{"compound": "LuBa2Cu3O6", "space_group": "P4/mmm", "system": "+1.6% uniaxial strain along [001]", "method": "DFT-PBE", "remark": "doubtful", "average DOS within approximately ±0.4 eV of the Fermi level [states/eV per atom]": 0.262}
{"compound": "GaIn2As3", "space_group": "Cmcm", "system": "at 3 GPa", "method": "DFT-PBEsol", "average DOS within approximately ±0.4 eV of the Fermi level [states/eV per atom]": 0.448}
{"compound": "lithium tetraiodoindate", "space_group": "R-3m", "method": "optB88-vdW", "average DOS within approximately ±0.4 eV of the Fermi level [states/eV per atom]": 0.814}
{"compound": "Mo3ReS6Se2", "space_group": "P3m1", "system": "+4.5% biaxial strain parallel to (0001)", "method": "rev-vdW-DF2", "remark": "doubtful", "average DOS within approximately ±0.4 eV of the Fermi level [states/eV per atom]": 0.292}
{"compound": "W2CrO9", "space_group": "Cmmm", "method": "DFT-PBE", "average DOS within approximately ±0.4 eV of the Fermi level [states/eV per atom]": 0.406}
{"compound": "VSnSe4", "space_group": "P2/m", "system": "[010] axis strained by -4.5%, remaining dimensions unchanged", "method": "PBE+rVV10L", "average DOS within approximately ±0.4 eV of the Fermi level [states/eV per atom]": 0.515, "max. atomic spin moment ms [μ_B]": 1.012}
{"compound": "Mn2CoNiP2", "space_group": "Pmn21", "system": "+4.5% biaxial (001) strain at constant perpendicular cell length", "method": "DFT-PBEsol", "average DOS within approximately ±0.4 eV of the Fermi level [states/eV per atom]": 0.619, "spin polarization near EF [%]": -37.41, "max. atomic spin moment ms [μ_B]": 2.651, "strain energy per atom [meV/atom]": 55.95, "average in-plane stress (σxx + σyy)/2 (tensile > 0) [GPa]": 16.73}
{"compound": "Li6CoMnN4", "space_group": "I222", "system": "+0.75% biaxial strain parallel to (001)", "method": "r2SCAN+rVV10", "remark": "doubtful", "average DOS within approximately ±0.4 eV of the Fermi level [states/eV per atom]": 0.406}
{"compound": "ordered ReS1.5Te0.5", "space_group": "Imm2", "system": "in the W2S3Te lattice", "method": "DFT (LDA)", "average DOS within approximately ±0.4 eV of the Fermi level [states/eV per atom]": 0.573}
{"compound": "Mo3VS7Se", "space_group": "Cm", "system": "+3.38% shear strain between [001] and [010]", "method": "DFT (LDA)", "remark": "doubtful", "average DOS within approximately ±0.4 eV of the Fermi level [states/eV per atom]": 0.257}
{"compound": "ordered Hf0.25Ti0.75Si", "space_group": "Pm", "system": "ordered Pm structure with 30% unlike-atom pairs", "method": "TPSS", "average DOS within approximately ±0.4 eV of the Fermi level [states/eV per atom]": 0.379}
{"compound": "BiSbSe2", "space_group": "P3m1", "system": "in the BiSbTe2 lattice", "method": "PBE+D3(BJ)", "average DOS within approximately ±0.4 eV of the Fermi level [states/eV per atom]": 0.137}